1. ZnO [P42/mnm], Cu substituting for Zn, 25% Cu: DFT (PBEsol) (remark: doubtful: the run may have ended in a false, metastable or unconverged electronic or spin state) total spin moment m_s of the cell 0.250 μB, largest atomic spin magnetic moment 0.144 μB
2. HfSnSi2O8 [I-4m2], Al substituting for Si (site 2 of 2), 1 in 6: DFT (PBEsol) (remark: doubtful: the moment doesn't fit the electron count, so bands are partly filled on this k-mesh) total spin moment m_s of the cell 0.511 μB, largest atomic spin magnetic moment 0.048 μB
3. monoclinic ordered Cd0.5Zn0.5Al2O4 [Cm], neutral vacancy on the Al sublattice (VAl) (site 2 of 4), 28 atoms/cell: DFT (PBEsol) total spin moment m_s of the cell 3 μB, largest atomic spin magnetic moment 0.249 μB
4. rhombohedral ordered Ga0.5Al0.5P [R3m], neutral vacancy on the Al sublattice (VAl), 28 atoms/cell: DFT (PBEsol) (remark: doubtful: the moment doesn't fit the electron count, so bands are partly filled on this k-mesh) total spin moment m_s of the cell 1.222 μB, largest atomic spin magnetic moment 0.189 μB
5. trigonal BaI2 [P31m], neutral vacancy on the I sublattice (VI) (11-fold site), 27 atoms/cell: DFT (PBEsol) (remark: doubtful: the moment doesn't fit the electron count, so bands are partly filled on this k-mesh) total spin moment m_s of the cell 0.750 μB, largest atomic spin magnetic moment 0.029 μB
6. monoclinic Mn2V2O7 [C2/m], Ru atom occupying a vanadium lattice site (Ru(V)), site fraction 1/6: DFT (PBEsol) total spin moment m_s of the cell 29 μB, largest atomic spin magnetic moment 3.668 μB
7. Co3InSnS2 [R-3m], Bi substituting for Sn, 1 in 4: PW91 total spin moment m_s of the cell 1 μB, largest atomic spin magnetic moment 0.117 μB
8. willemite-II Si3N4, Al atom occupying a Si lattice site (AlSi), site fraction 1/12: r2SCAN meta-GGA total spin moment m_s of the cell 1 μB, largest atomic spin magnetic moment 0.069 μB
9. rhombohedral In5AlN6 [R3], neutral vacancy on the N sublattice (VN) (site 4 of 4), 24 atoms/cell: DFT (PBEsol) (remark: doubtful) total spin moment m_s of the cell 0.104 μB, largest atomic spin magnetic moment 0.010 μB
10. rhombohedral FeCoC2O6 [R-3], In atom occupying a Co lattice site (InCo), site fraction 1/4: PBE+U total spin moment m_s of the cell 24 μB, largest atomic spin magnetic moment 3.587 μB
11. GaS, Pb atom occupying a Ga lattice site (PbGa) in a sheet, site fraction 1/18: r2SCAN meta-GGA (remark: doubtful) total spin moment m_s of the cell 1 μB
12. rhombohedral InBiC3N6 [R3c], Sn atom occupying a Bi lattice site (SnBi), site fraction 1/4: PBE+D3 total spin moment m_s of the cell 1 μB, largest atomic spin magnetic moment 0.266 μB
13. monoclinic ordered Mg0.5Zn0.5S0.75Se0.25 [Cm], Ga atom occupying a Zn lattice site (GaZn) (site 2 of 2), +1.6% biaxial strain in the (10-10) plane (indexed on the ordered cell), 12.5% Ga doping: AM05 (remark: doubtful: the moment doesn't fit the electron count, so bands are partly filled on this k-mesh) total spin moment m_s of the cell 0.556 μB, largest atomic spin magnetic moment 0.183 μB
14. cubic Si3C5 [P-43m], N atom occupying a Si lattice site (NSi), site fraction 1/12: r2SCAN0 (remark: doubtful) total spin moment m_s of the cell 0.000 μB, largest atomic spin magnetic moment 0.000 μB
15. WS2, vanadium atom occupying a W lattice site in a sheet, 14.3% V doping: DFT-LDA (remark: doubtful) total spin moment m_s of the cell 0.333 μB, largest atomic spin magnetic moment 0.121 μB
16. Na4HgP2 [R-3m], neutral Na vacancy (10-fold site), 28-atom cell: DFT (PBEsol) (remark: doubtful) total spin moment m_s of the cell 0.213 μB, largest atomic spin magnetic moment 0.015 μB
17. WMoS3Se [P3m1], Nb substituting for W (site 1 of 2), 25% Nb: DFT-LDA (remark: doubtful) total spin moment m_s of the cell 0.000 μB, largest atomic spin magnetic moment 0.000 μB
18. NiAs-type MgTe [P6_3/mmc], Bi atom occupying a Te lattice site (BiTe), site fraction 1/24: r2SCAN meta-GGA total spin moment m_s of the cell 1 μB, largest atomic spin magnetic moment 0.208 μB
19. rhombohedral ordered Ga0.5Al1.5O3 [R3], Zn atom occupying an Al lattice site (ZnAl) (site 1 of 3), site fraction 1/12: PBE+D3(BJ) total spin moment m_s of the cell 1 μB, largest atomic spin magnetic moment 0.113 μB
20. triclinic Hf2TiVO8 [P1], neutral vacancy on the Hf sublattice (v(Hf)) (site 1 of 2), 36 atoms/cell: r2SCAN+D3(BJ) total spin moment m_s of the cell 1 μB, largest atomic spin magnetic moment 0.714 μB
21. orthorhombic SrHfO3 [Pnma], Ta atom occupying a Hf lattice site (TaHf), 12.5% Ta doping: r2SCAN meta-GGA (remark: doubtful: the moment doesn't fit the electron count, so bands are partly filled on this k-mesh) total spin moment m_s of the cell 0.630 μB, largest atomic spin magnetic moment 0.175 μB
22. hexagonal ordered W0.5Mo0.5SSe [P-6m2], Sb atom occupying a W lattice site (SbW), 25% Sb doping: DFT-LDA (remark: doubtful) total spin moment m_s of the cell 0.183 μB, largest atomic spin magnetic moment 0.048 μB
23. orthorhombic ordered Zr0.5Ti0.5O2 [Pmc2_1], P atom occupying an O lattice site (PO) (next to 1 Ti and 2 Zr), site fraction 1/16: DFT (PBEsol) total spin moment m_s of the cell 1 μB, largest atomic spin magnetic moment 0.415 μB
24. rutile TiO2, neutral Li in an interstitial position (Li(i)), 24 atoms/cell: LAK (remark: doubtful) total spin moment m_s of the cell 0.100 μB, largest atomic spin magnetic moment 0.017 μB
25. tetragonal GaAl6BP8 [P-42m], neutral vacancy on the P sublattice (VP) (next to 3 Al and 1 Ga), 32 atoms/cell: PBEsol+D3(BJ) (remark: doubtful) total spin moment m_s of the cell 0.376 μB, largest atomic spin magnetic moment 0.057 μB
26. matlockite-type BaFCl [P4/nmm], neutral Cl vacancy, 24-atom cell: r2SCAN meta-GGA total spin moment m_s of the cell 1 μB, largest atomic spin magnetic moment 0.018 μB
27. orthorhombic ordered Ba0.5Sr0.5HfO3 [Cmmm], neutral interstitial O (O(i)), 30 atoms/cell: BLYP total spin moment m_s of the cell 2 μB, largest atomic spin magnetic moment 1.091 μB
28. monoclinic NiWO4, Ga atom occupying a Ni lattice site (GaNi), site fraction 1/4: DFT (PBE) total spin moment m_s of the cell 5 μB, largest atomic spin magnetic moment 1.415 μB
29. spinel CdIn2O4, neutral vacancy on the Cd sublattice (VCd), 28 atoms/cell: DFT (PBE) total spin moment m_s of the cell 1.999 μB, largest atomic spin magnetic moment 0.393 μB
30. trigonal ordered Ga0.5Al0.5N [P3m1], Zn atom occupying an Al lattice site (ZnAl) (site 2 of 3), 8.33% Zn doping: r2SCAN meta-GGA (remark: doubtful: the moment doesn't fit the electron count, so bands are partly filled on this k-mesh) total spin moment m_s of the cell 0.750 μB, largest atomic spin magnetic moment 0.163 μB
31. fcc Ni, substitutional Au impurity (AuNi), site fraction 1/27: DFT (PBEsol) (remark: doubtful) total spin moment m_s of the cell 15.58 μB
32. FeNiI4, Te substituting for I (next to 3 Ni) in a sheet, 4.17% Te: DFT (PBEsol) total spin moment m_s of the cell 33 μB, largest atomic spin magnetic moment 3.321 μB